Ba3AgGa4 (Pmmn) was studied in r2SCAN meta-GGA, where its number of electrons in occupied 5p states per Ba atom equals 6.0, its barycentre of the filled part of the Ba 5p band referenced to the Fermi energy equals -14.08 eV, its number of electrons in occupied 4d states per Ag atom equals 9.8, its barycentre of the filled part of the Ag 4d band referenced to the Fermi energy equals -5.14 eV, its number of electrons in occupied 4s states per Ga atom equals 1.4 and its barycentre of the filled part of the Ga 4s band referenced to the Fermi energy equals -5.48 eV.
Cs3KAs2O5 (Cm) was studied in r2SCAN meta-GGA, where its number of electrons in occupied 4p states per As atom equals 1.9, its band center ε_4p − E_VBM of occupied As states equals -3.60 eV, its number of electrons in occupied 2p states per O atom equals 5.1 and its band center ε_2p − E_VBM of occupied O states equals -2.40 eV.
Within r2SCAN meta-GGA, LaPtCrO6 (P-31c) is found to have a number of electrons in occupied 5d states per La atom of 1.0, a band center ε_5d − E_VBM of occupied La states of -3.84 eV, a number of electrons in occupied 4f states per La atom of 0.2, a band center ε_4f − E_VBM of occupied La states of -2.57 eV, a number of electrons in occupied 5d states per Pt atom of 7.5 and a band center ε_5d − E_VBM of occupied Pt states of -4.12 eV.
CeGdO2Te (I4mm) was studied in r2SCAN meta-GGA, where its number of electrons in occupied 4f states per Gd atom equals 7.1, its band center ε_4f − E_VBM of occupied Gd states equals -5.70 eV, its number of electrons in occupied 2p states per O atom equals 4.7, its band center ε_2p − E_VBM of occupied O states equals -4.94 eV, its number of electrons in occupied 5s states per Te atom equals 1.7 and its band center ε_5s − E_VBM of occupied Te states equals -11.43 eV.
NaInGa2I4 (P2/m) was studied in r2SCAN+rVV10, where its number of electrons in occupied 5s states per In atom equals 1.9, its band center ε_5s − E_VBM of occupied In states equals -3.58 eV, its number of electrons in occupied 5p states per In atom equals 1.1, its number of electrons in occupied 4s states per Ga atom equals 2.0, its band center ε_4s − E_VBM of occupied Ga states equals -4.59 eV and its number of electrons in occupied 4p states per Ga atom equals 1.1.
LaPtZn (Pnma) was studied in r2SCAN meta-GGA, where its number of electrons in occupied 3d states per Zn atom equals 10 and its barycentre of the filled part of the Zn 3d band referenced to the Fermi energy equals -7.29 eV.
YMg9Zn2 (I4_1/amd) was studied in r2SCAN meta-GGA, where its number of electrons in occupied 4d states per Y atom equals 2.6, its barycentre of the filled part of the Y 4d band referenced to the Fermi energy equals -1.26 eV, its number of electrons in occupied 3d states per Zn atom equals 10 and its barycentre of the filled part of the Zn 3d band referenced to the Fermi energy equals -7.57 eV.
InSn2Sb (I-42d) was studied in r2SCAN+rVV10, where its number of electrons in occupied 5s states per In atom equals 1.1, its barycentre of the filled part of the In 5s band referenced to the Fermi energy equals -6.17 eV, its number of electrons in occupied 5p states per In atom equals 2.0, its barycentre of the filled part of the In 5p band referenced to the Fermi energy equals -3.13 eV, its number of electrons in occupied 5s states per Sn atom equals 1.4 and its barycentre of the filled part of the Sn 5s band referenced to the Fermi energy equals -7.72 eV.
Al2Si2O7 (C2/m) was studied in r2SCAN meta-GGA, where its number of electrons in occupied 3p states per Al atom equals 0.7, its band center ε_3p − E_VBM of occupied Al states equals -3.89 eV, its number of electrons in occupied 3p states per Si atom equals 0.9, its band center ε_3p − E_VBM of occupied Si states equals -4.60 eV, its number of electrons in occupied 2p states per O atom equals 5.2 and its band center ε_2p − E_VBM of occupied O states equals -2.78 eV.
Within r2SCAN meta-GGA, WN (Cm) is found to have a number of electrons in occupied 5d states per W atom of 4.2, a barycentre of the filled part of the W 5d band referenced to the Fermi energy of -3.84 eV, a number of electrons in occupied 2p states per N atom of 4.1 and a barycentre of the filled part of the N 2p band referenced to the Fermi energy of -5.65 eV.
Zr3NiRu2 (P4/mmm) was studied in r2SCAN meta-GGA, where its number of electrons in occupied 4d states per Zr atom equals 3.0, its barycentre of the filled part of the Zr 4d band referenced to the Fermi energy equals -2.77 eV, its number of electrons in occupied 3d states per Ni atom equals 8.7, its barycentre of the filled part of the Ni 3d band referenced to the Fermi energy equals -2.55 eV, its number of electrons in occupied 4d states per Ru atom equals 7.4 and its barycentre of the filled part of the Ru 4d band referenced to the Fermi energy equals -2.81 eV.
Within r2SCAN meta-GGA, K3Hg3(SO3)2Br5 (Pnma) is found to have a number of electrons in occupied 3p states per K atom of 6.0, a band center ε_3p − E_VBM of occupied K states of -12.16 eV, a number of electrons in occupied 5d states per Hg atom of 9.9, a band center ε_5d − E_VBM of occupied Hg states of -5.97 eV, a number of electrons in occupied 3p states per S atom of 1.9 and a band center ε_3p − E_VBM of occupied S states of -6.67 eV.
Within r2SCAN+rVV10, C14H17NO2 (P2_1) is found to have a number of electrons in occupied 2p states per C atom of 2.8, a band center ε_2p − E_VBM of occupied C states of -4.51 eV, a number of electrons in occupied 1s states per H atom of 0.7, a band center ε_1s − E_VBM of occupied H states of -4.87 eV, a number of electrons in occupied 2p states per O atom of 4.5 and a band center ε_2p − E_VBM of occupied O states of -2.99 eV.
CdAl2TeO6 (C2/c) was studied in r2SCAN meta-GGA, where its number of electrons in occupied 4d states per Cd atom equals 9.9, its band center ε_4d − E_VBM of occupied Cd states equals -6.77 eV, its number of electrons in occupied 3p states per Al atom equals 0.7, its band center ε_3p − E_VBM of occupied Al states equals -3.56 eV, its number of electrons in occupied 5s states per Te atom equals 1.5 and its band center ε_5s − E_VBM of occupied Te states equals -8.32 eV.
ZrTiCuIn (P4mm) was studied in r2SCAN meta-GGA, where its number of electrons in occupied 5s states per In atom equals 1.1, its barycentre of the filled part of the In 5s band referenced to the Fermi energy equals -6.28 eV, its number of electrons in occupied 5p states per In atom equals 2.4 and its barycentre of the filled part of the In 5p band referenced to the Fermi energy equals -2.99 eV.
Within r2SCAN+rVV10, C12H14MgN4O10 (P-1) is found to have a number of electrons in occupied 1s states per H atom of 0.5 and a band center ε_1s − E_VBM of occupied H states of -5.74 eV.